{"compound": "gas-phase dissociative ionization e⁻ + Sn(OEt)4 → Sn(OEt)3⁺ + OEt + 2 e⁻", "method": "PBE0-D3(BJ)//ωB97X-D3(BJ)", "remark": "not checked against measurements; a structure keeps a stray imaginary mode", "thermochemical threshold energy at 0 K [eV]": 10.15}
{"compound": "gas-phase dissociative ionization e⁻ + Y(OH)(OEt)2 → Y(OEt)2⁺ + OH + 2 e⁻", "method": "ωB97M-V//ωB97X-D3(BJ)", "remark": "not checked against measurements", "thermochemical threshold energy at 0 K [eV]": 10.65}
{"compound": "the gas-phase dissociative ionization e⁻ + SeH(NHtBu) → SeH⁺ + NHtBu + 2 e⁻", "method": "ωB97M-V//ωB97X-D3(BJ)", "remark": "not checked against measurements", "thermochemical threshold energy at 0 K [eV]": 11.98}
{"compound": "gas-phase ion-pair formation e⁻ + Hf(OMe)4 → Hf(OMe)3⁺ + OCH3⁻ + e⁻", "method": "CCSD(T)//ωB97X-D3(BJ)", "remark": "not checked against measurements", "thermochemical threshold energy at 0 K [eV]": 9.58}